r²SCAN gives the magnesium gold gallium selenide Mg2AuGaSe4 (No. 121) a volume of 25 Å³ per atom.
r²SCAN predicts that a La_Mo center in layered hexagonal MgMoN2 (1 in 8) has a largest spin moment on one atom of 0.128 μB.
PET-MAD-S 1.6 (machine-learned potential) predicts that Cs4Na4Tl4Bi3Sb (No. 160) has a volume of 40 Å³ per atom.
PET-OMat-S (machine-learned potential) predicts that the (11-20) face of nickel nitride (Ni3N) (No. 182) (4.5 Å film) has a surface energy of 1.8 J/m².
r²SCAN predicts that a Sb_Te center (4-fold site) in gold indium telluride AuInTe2 (No. 4) (1 in 16) (remark: doubtful: it includes the strain energy of another functional's geometry) has a substitution energy of 0.8 eV.
r²SCAN predicts that CdInGaSiAs4 (I-4) has a hole mass (harmonic mean over directions) of 0.119 m_e, a shear modulus (Hill average) of 36.36 GPa, a Young's modulus (Hill average) of 92.29 GPa, an energy of mixing from CdIn2SiAs4 and CdGa2SiAs4 in the I-42m structure of -1.604 meV/atom, a Poisson's ratio (Hill average) of 0.269 and a longitudinal speed of sound in a polycrystal of 4.685 km/s.
LDA predicts that Ba2SnTiO6 (Fm-3m) (remark: doubtful) has a mean electron effective mass of 2.81 electron masses.
r²SCAN gives the (110) surface of Ru4Rh5 (I4/mmm) (11.3 Å film) a work function of 5.1 eV.
r²SCAN gives a Co_Mo center in A15 Mo3Al (No. 223) (8.33% Co) a density of states within about 0.4 eV of the Fermi level of 0.567 states/eV per atom.
HSE06 gives Ca6Mg3Cu11AuGa9 (No. 21) a density of states within about 0.4 eV of the Fermi level of 0.376 states/eV per atom.
r²SCAN gives W substituting for Sn in rock-salt SnSe (Fm-3m) (1 in 16) a substitution energy of 3.1 eV.
PET-OMat-S (machine-learned potential) predicts that a 2D form of titanium diselenide (TiSe2) (No. 194) (1 layer) (remark: doubtful: it includes the strain energy of another functional's geometry) has a formation energy of -1.1 eV per atom.